{"compound": "TaSnSe2", "space_group": "P6_3/mmc, #194", "system": "neutral boron at an interstitial site (B_i), 32-site supercell", "method": "optB86b-vdW", "remark": "doubtful: the cells may differ in a second way, such as a distortion that only some of them made, so their differences needn't come from the stated change", "DOS within ~0.4 eV of E_F [states/eV per atom]": 0.254}
{"compound": "Zr2TaSi2", "space_group": "P4/mbm, #127", "method": "MS-B86bl", "heat of formation [eV per atom]": -0.8}